First-principles data

optB88-vdW//rev-vdW-DF2 gives the reaction Al(CH3CH(CH2)CH3)Cl* → AlCl* + CH3CH(CH2)CH3* on Al-terminated θ-CuAl2(001) (remark: this method puts whole depositions too far uphill) a reaction energy relative to isolated adsorbed species, without coadsorbate interactions of 0.43 eV. r2SCAN gives an O atom (bonded to 2 In, 1 Ga and 1 Zn; 3.29 Å from the defect) at an O vacancy holding two H (charge 0; as two H on metals; the missing O was bonded to 2 In, 1 Ga and 1 Zn; nearest metals Ga at 2.1 Å, In at 2.2 Å, Zn at 2.3 Å, In at 2.5 Å and Zn at 3.2 Å) in amorphous form of InGaZnO₄ (remark: not checked against measurements; a learned potential made the glass; with the core hole its sign may differ) an initial-state oxygen 1s core-electron binding energy minus its mean value in the film without defects of 0.19 eV and an initial-state O 1s core-level shift (CLS) from the same atom's binding energy in the pristine structure of -0.03 eV.